{"compound": "K₄Fe₂O₅", "space_group": "P2₁/c, monoclinic", "method": "r2SCAN+U", "rms vibrational amplitude of potassium along a single axis at T = 0 K [Å]": 0.060, "rms vibrational amplitude of iron along a single axis at T = 0 K [Å]": 0.041, "rms vibrational amplitude of oxygen along a single axis at T = 0 K [Å]": 0.064}
{"compound": "D022 vanadium trialuminide", "method": "r2SCAN meta-GGA", "rms vibrational amplitude of vanadium along a single axis at T = 0 K [Å]": 0.037, "rms vibrational amplitude of aluminum along a single axis at T = 0 K [Å]": 0.048}